clean Pt(111), one impact of a neutral 6.8 eV Xe atom, incident at 45° from the normal, on a line that passes 1.34 Å from Pt at the top and 1.03 Å from Pt at the top, slab at 0 K by r2SCAN molecular dynamics (remark: one trajectory, not a mean) => end-of-run kinetic energy of the non-escaping atoms at t = 412 fs 1.32 eV, potential energy change at the end of the simulation (412 fs) 0.93 eV, energy transferred to the surrounding solid, modelled by damping, over the full 412 fs trajectory 1.05 eV
clean Mo(110), one impact of a neutral 25 eV Cl atom, incident along the normal, on a line that passes 0.87 Å from Mo at the top and 0.84 Å from Mo 2.1 Å below the top, slab at 0 K by r2SCAN molecular dynamics (remark: one trajectory, not a mean) => end-of-run kinetic energy of the non-escaping atoms at t = 341 fs 3.89 eV, potential energy change at the end of the simulation (341 fs) 6.63 eV, energy transferred to the surrounding solid, modelled by damping, over the full 341 fs trajectory 8.04 eV
Si(100)-(2×1), with one H on each dimer atom, one impact of a neutral 25 eV He atom, incident along the normal, on a line that passes 1.92 Å from Si 1.2 Å below the top and 0.14 Å from Si 2.5 Å below the top, slab at 0 K by r2SCAN molecular dynamics (remark: the pseudopotentials make the closest collision's repulsion too low; one trajectory, not a mean) => end-of-run kinetic energy of the non-escaping atoms at t = 113 fs 1.16 eV, potential energy change at the end of the simulation (113 fs) 8.40 eV, energy transferred to the surrounding solid, modelled by damping, over the full 113 fs trajectory 0.10 eV
bare W(110), one impact of a neutral 50 eV Ar atom, incident along the normal, on a line that passes 0.87 Å from W at the top and 0.84 Å from W 2.1 Å below the top, slab at 0 K by r2SCAN molecular dynamics (remark: one trajectory, not a mean) => end-of-run kinetic energy of the non-escaping atoms at t = 373 fs 5.45 eV, potential energy change at the end of the simulation (373 fs) 7.21 eV, energy transferred to the surrounding solid, modelled by damping, over the full 373 fs trajectory 10.99 eV
(0001) face of graphite, one impact of a neutral 5 eV Ar atom, incident at 60° from the normal, on a line that passes 1.80 Å from C at the top and 0.95 Å from C at the top, slab at 0 K by r2SCAN molecular dynamics (remark: the total energy wasn't well conserved; the error in the total energy is over a tenth of the energy lost; one trajectory, not a mean) => end-of-run kinetic energy of the non-escaping atoms at t = 239 fs 0.96 eV, potential energy change at the end of the simulation (239 fs) 0.09 eV, energy transferred to the surrounding solid, modelled by damping, over the full 239 fs trajectory 0.34 eV
clean Cu(111), one impact of a neutral 35 eV Ar atom, incident along the normal, aimed at a point 0.1 Å from the highest Cu atom, on a line that passes 0.10 Å from Cu at the top and 1.36 Å from Cu 2.1 Å below the top, slab at 0 K by r2SCAN molecular dynamics (remark: one trajectory, not a mean) => end-of-run kinetic energy of the non-escaping atoms at t = 176 fs 7.24 eV, potential energy change at the end of the simulation (176 fs) 15.39 eV, energy transferred to the surrounding solid, modelled by damping, over the full 176 fs trajectory 8.15 eV
rearranged form of amorphous SiO2 with F, one impact of a neutral 15 eV Ar atom, incident along the normal, on a line that passes 0.56 Å from F 1.4 Å below the top and 0.92 Å from Si 2.3 Å below the top, slab at 0 K by r2SCAN molecular dynamics (remark: the total energy wasn't well conserved; one trajectory, not a mean; a learned potential made the glass) => end-of-run kinetic energy of the non-escaping atoms at t = 695 fs 2.08 eV, potential energy change at the end of the simulation (695 fs) 2.37 eV, energy transferred to the surrounding solid, modelled by damping, over the full 695 fs trajectory 11.04 eV
Si₃N₄ (amorphous, with F and NH, rearranged), one impact of a neutral 25 eV Ar atom, incident along the normal, aimed at a point 0.1 Å from the highest Si atom, on a line that passes 0.69 Å from F 0.6 Å above the top and 0.10 Å from Si 0.8 Å below the top, slab at 0 K by r2SCAN molecular dynamics (remark: one trajectory, not a mean; a learned potential made the glass) => end-of-run kinetic energy of the non-escaping atoms at t = 308 fs 6.27 eV, potential energy change at the end of the simulation (308 fs) 9.60 eV, energy transferred to the surrounding solid, modelled by damping, over the full 308 fs trajectory 6.63 eV
monoclinic-phase HfO₂(-111) without adsorbates, one impact of a neutral 25 eV Ar atom, incident along the normal, on a line that passes 0.83 Å from O 1.0 Å below the top and 1.46 Å from Hf 1.5 Å below the top, slab at 0 K by r2SCAN molecular dynamics (remark: one trajectory, not a mean) => end-of-run kinetic energy of the non-escaping atoms at t = 229 fs 8.90 eV, potential energy change at the end of the simulation (229 fs) 11.04 eV, energy transferred to the surrounding solid, modelled by damping, over the full 229 fs trajectory 3.38 eV